r²SCAN gives MgAu2Al (space group I4/mmm) (remark: doubtful: the cell and its end members may not have kept one structure) an enthalpy of mixing ΔH_mix from the I4/mmm end members Mg₃Al and Au₃Al of -370.4 meV per atom.